hexagonal Zr3Al3C5(0001) contact on orthorhombic CaSnO3(010) | r²SCAN+rVV10 with HSE06 band edges (remark: this method failed a lab check: a barrier's change between two metals on one substrate) | electron barrier height 0.102 eV | hole barrier height 4.11 eV
Im-3m Na(110) on P6322 Ni3N(10-11) | r²SCAN+rVV10 | ideal work of separation (W_sep) 1.60 J/m2 | shortest interfacial contact distance 2.40 Å | contact potential difference Φ(film) − Φ(substrate) -1.47 eV
rhombohedral CaPtF6(11-20) covered by tetragonal SnO2(101) | r²SCAN+rVV10 with HSE06 band edges | valence band offset (film relative to the substrate) 0.725 eV | conduction band offset (film relative to the substrate) -1.07 eV
tetragonal MgF2(100) covered by trigonal BeF2(10-10) | r²SCAN+rVV10 with HSE06 band edges | valence band offset (film relative to the substrate) -0.508 eV | conduction band offset (film relative to the substrate) 0.927 eV
cubic Au(111)/cubic BeS(100), coincidence cell 2 | r²SCAN+rVV10 | shortest interfacial contact distance 2.38 Å | interfacial dipole 0.120 eV
InP/ZnxCd1−xSe (x = 0.5) heterostructure grown on InP(110) | HSE06 + SOC (remark: this method failed a lab check: barrier for electrons) | conduction band offset (second layer relative to the first layer) -0.0670 eV
cubic CoAl(110)/hexagonal PtSb(10-10) | r²SCAN+rVV10 | ideal work of separation (W_sep) 2.43 J/m2 | shortest interfacial contact distance 2.41 Å | contact potential difference Φ(film) − Φ(substrate) 0.389 eV
orthorhombic Ni2Si(001)/hexagonal NiAs(10-10) | r²SCAN+rVV10 | ideal work of separation (W_sep) 2.92 J/m2 | shortest interfacial contact distance 2.25 Å | contact potential difference Φ(film) − Φ(substrate) -0.548 eV
cubic TmTl(110)/hexagonal La(0001) | r²SCAN+rVV10 | ideal work of separation (W_sep) 1.77 J/m2 | shortest interfacial contact distance 3.14 Å | contact potential difference Φ(film) − Φ(substrate) 0.521 eV
orthorhombic V3B4(001)/orthorhombic GdScO3(001) | r²SCAN+rVV10 | shortest interfacial contact distance 1.82 Å | interfacial dipole 1.21 eV
vertical SrFI/GaSe heterostructure of monolayers | r²SCAN+rVV10 with HSE06 band edges | conduction band offset (top layer relative to the bottom layer) 1.56 eV
tetragonal BaTe3(100) covered by monoclinic NdNbO4(22-1) | r²SCAN+rVV10 with HSE06 band edges (remark: 4f levels left out) | valence band offset (film relative to the substrate) -2.97 eV | conduction band offset (film relative to the substrate) 0.828 eV
I4/mcm W5Si3(110) on Pbcm CaNb2O4(011) | r²SCAN+rVV10 | shortest interfacial contact distance 1.93 Å | interfacial dipole 1.46 eV
rhombohedral B(11-20) covered by cubic ZnSe(110) | r²SCAN+rVV10 with HSE06 band edges | valence band offset (film relative to the substrate) -1.18 eV | conduction band offset (film relative to the substrate) -0.886 eV
rhombohedral Sr3V2O8(0001) covered by rhombohedral Sb2Te3(0001) | r²SCAN+rVV10 with HSE06 band edges | valence band offset (film relative to the substrate) 1.17 eV | conduction band offset (film relative to the substrate) -3.85 eV
CuGa3P2Te2 in P-4m2 | r²SCAN | shear modulus μ 39 GPa | Young's modulus (Y) 98 GPa